DFT results

Calculations on the (111) surface of La4GeBiTe2 (P2/m) (ending in La over La2GeBiTe2) with r2SCAN+rVV10 yield a Δz of surface La (positive away from the slab center) of -0.24 Å. Calculations on F incorporated on the O sublattice in ZnV2O6 (zinc metavanadate) (Pbcn, no. 60) (site 8d at 0.25 0.36 0.4) with r2SCAN with HSE06 band edges (remark: further charges may be stable) yield a zero-phonon line (ZPL) for hole capture at q = 0 of 2.78 eV, a Franck–Condon relaxation energy on hole trapping by the 0 charge state of 0.57 eV, a mean phonon energy of the q → q + 1 hole-capture transition with q = 0 of 79 meV, a lower-bound Huang-Rhys factor for capture of a hole by the defect with charge 0 of 7.3, a classical hole capture barrier (q = 0) of 2.11 eV and a vertical emission energy for radiative hole capture by the 0 state of 2.20 eV. With HSE06 hybrid DFT, we obtain for Sn2O3 (tin sesquioxide) (C2/m, no. 12) a calculated band gap of the monolayer of 2.86 eV. With HSE06 hybrid DFT, we obtain for the (10-10) surface of BaAl(BO3)F2 (P-62c) (ending in half a plane of Ba over O, from the bulk band edges) an ionization potential of 7.11 eV. Calculations on Sm on Ba's site in Ba(OH)I (Pnma) (in the growth that favours it most) with r2SCAN+rVV10 with HSE06 band edges yield an E_f(q = +1, EF = E_VBM) of -1.24 eV, an E_f(q = -1, EF = E_VBM) of 7.09 eV and an E_f(q = -2, EF = E_VBM) of 12.55 eV. With HSE06 hybrid DFT, we obtain for the (110) facet of MgO (magnesium oxide) (Fm-3m, no. 225) (terminated by MgO over MgO, from the bulk band edges) an EA of -0.13 eV. As measured, MgO (Fm-3m) has an electron affinity of 0.85 eV. Calculations on a Zn antisite on the Te site in Mg2ZnTe3 (Cc, no. 9) (site 4a at 0.38 0.08 0.14) with HSE06 hybrid DFT yield a (+/2+) defect level above the top of the valence band of 1.24 eV, a (+/2+) defect level below the bottom of the conduction band of 1.68 eV, a (0/+) defect level above the top of the valence band of 1.35 eV, a (0/+) defect level below the bottom of the conduction band of 1.58 eV, a (−/0) defect level above the top of the valence band of 2.15 eV and a (−/0) defect level below the bottom of the conduction band of 0.78 eV. Calculations on an Y antisite on the Nb site in monoclinic yttrium niobate with HSE06 hybrid DFT (remark: further charges may be stable) yield a (−/0) defect level above the top of the valence band of 0.72 eV, a (−/0) defect level below the bottom of the conduction band of 4.52 eV, a (2−/−) defect level above the top of the valence band of 1.24 eV and a (2−/−) defect level below the bottom of the conduction band of 4.00 eV. With r2SCAN+rVV10, we obtain for a self-trapped electron in Mg2Sn2As3P (C2) (remark: no self-trapped carrier was found) a polaron self-trapping energy of 0.00 eV. Calculations on N incorporated on the Se sublattice in rock-salt strontium selenide with r2SCAN+rVV10 with HSE06 band edges yield a zero-phonon line (ZPL) for electron capture at q = 0 of 1.64 eV, a Franck–Condon shift for electron capture at charge 0 of 0.66 eV, an average phonon energy for electron capture in charge state 0 of 17 meV, a lower bound on the HR factor for electron capture at charge 0 of 38.7, a classical ΔEb for nonradiative electron capture at charge 0 of 0.37 eV and a luminescence band maximum for radiative capture of an electron by the defect with charge 0 of 0.98 eV. With r2SCAN meta-GGA, we obtain for Al and Nb on each other's sites in Ba2AlNbO6 (barium aluminum niobate) (Fm-3m, no. 225) (charge: 0) a total energy change on exchanging the positions of two nearby atoms of 1.23 eV. Calculations on cubic double perovskite strontium chromium rhenium oxide with r2SCAN meta-GGA yield a V/N of 11.9 A^3/atom. Calculations on the (10-10) surface of MgZnSnF6 (P312) (ending in half a plane of SnF2 over Zn, from the bulk band edges) with r2SCAN meta-GGA yield an EA of 2.22 eV. With r2SCAN with HSE06 band edges, we obtain for interstitial Pd in B-tantalum pentoxide (C2/c, no. 15) (remark: further charges may be stable) a (0/+) defect level above the top of the valence band of 2.84 eV and a (0/+) defect level below the bottom of the conduction band of 1.86 eV. Calculations on LaAsOSe2 (P4/nmm, no. 129) with r2SCAN+rVV10 yield a distance to the convex hull of 62 meV atom⁻¹, an E_coh of 4.84 eV per atom and a crystallographic density Dx of 5.83 g cm⁻³. With r2SCAN with HSE06 band edges, we obtain for a Zn antisite on the Sn site in LiNbO3-type zinc metastannate (R3c, no. 161) (remark: further charges may be stable) an unpaired electron count at charge 0 of 2, an unpaired electron count at charge -1 of 1 and an unpaired electron count at charge -2 of 0.00. Calculations on a random alloy of (Al0.9375Lu0.0625)2O3 (R-3c, no. 167) with HSE06 hybrid DFT yield a calculated band-gap energy of 7.56 eV. Calculations on TlOCl (thallium oxychloride) (Pmmn, no. 59) with HSE06 hybrid DFT yield a calculated band gap of the monolayer of 2.22 eV. With r2SCAN+U, we obtain for SrZnNiF6(10-11) (P-31c, no. 163) (terminated by F over SrF (out of SrF2) and Zn, from the bulk band edges) an ionization potential of 7.33 eV. Calculations on a S antisite on the Mo site in MoSeS (molybdenum sulfide selenide) (P-3m1, no. 164) with r2SCAN+rVV10 with HSE06 band edges (remark: further charges may be stable) yield a zero-phonon line (ZPL) for hole capture at q = -1 of 0.68 eV, a Franck–Condon relaxation energy on hole trapping by the -1 charge state of 0.05 eV, a vertical emission energy for radiative hole capture by the -1 state of 0.63 eV and an emission FWHM at 300 K for hole capture in charge state -1 of 0.12 eV. With HSE06 hybrid DFT, we obtain for interstitial H in Zn2SeS (P3m1, no. 156) a (−/+) defect level above the top of the valence band of 1.78 eV and a (−/+) defect level below the bottom of the conduction band of 0.88 eV. Calculations on Ba2Ir2Ga2B(100) (C2/m, no. 12) (terminated by Ga over Ir) with r2SCAN meta-GGA yield a Δz of surface Ga (positive away from the slab center) of -0.32 Å. With r2SCAN meta-GGA, we obtain for W4Mo5(110) (I4/mmm, no. 139) (terminated by WMo2 over W2Mo) a work function of 4.66 eV. With r2SCAN+rVV10 with HSE06 band edges, we obtain for a vacant Mg site in MgZn2Te3 (Cc, no. 9) (in the growth that favours it most) (remark: further charges may be stable) an E_f(q = -1, EF = E_VBM) of 2.21 eV and an E_f(q = -2, EF = E_VBM) of 3.22 eV.